pseudobrookite-type Sc2TiO5 by DD-r2SCANH -> Eg^dir − Eg (DD-r2SCANH) 0.09 eV
monoclinic BaZn3GeN4 (Cm) by r2SCAN meta-GGA -> magnetic moment 0.00 μ_B/atom
rhombohedral vanadium(III) borate (R-3c), temperature: 300, grain: 50 by Boltzmann equation in PET-OMat, on a structure that the potential relaxed and DFT didn't -> MLIP-BTE ⟨κ_lat⟩ at room temperature 30.92 W m-1 K-1, lattice thermal conductivity (LTC) along the highest-LTC direction, MLFF-based BTE, 300 K 31.77 W m-1 K-1, lattice thermal conductivity along the least conductive direction at room temperature (BTE, machine-learned potential) 29.24 W m-1 K-1, κL,max/κL,min at room temperature (MLIP, BTE) 1.09, direction-averaged LTC in the isotopically pure limit at room temperature (MLP-based phonon BTE) 31.20 W m-1 K-1, average phonon broadening relative to mode frequency at room temperature from the BTE with a machine-learning force field 0.64 %
half-Heusler FeTiTe by HSE06 hybrid DFT -> theoretical VBM–CBM gap 2.03 eV
cubic Si27As4 (I-43m) by r2SCANh -> theoretical minimum direct band gap 1.22 eV, D_calc 2.76 g/cm3, formation energy ΔEcp relative to the most competing phases 24 meV per atom
rhombohedral CaSb2Te4 (R-3m) by HSE06 hybrid DFT -> theoretical minimum direct band gap 0.87 eV
hexagonal InSiPS (P63mc) by r2SCAN+rVV10 -> theoretical VBM–CBM gap 0.89 eV
orthorhombic Na2AlGeO3N (Pmn21) by r2SCAN meta-GGA -> effective mass of electrons 0.37 mₑ
tetragonal Zr4CN (I41md), (110) face by r2SCAN meta-GGA -> work function φ 3.14 eV
monoclinic Ge9O3N10 (P21/m) by r2SCAN meta-GGA -> volume per atom 13.9 Å^3/atom
YSbO4 (P-1) by r2SCAN meta-GGA -> ΔEf -2.63 eV per atom
rhombohedral ordered Mg0.25Zn0.75O (R3m) by r2SCAN meta-GGA -> shear modulus G 44 GPa, Young's modulus 119 GPa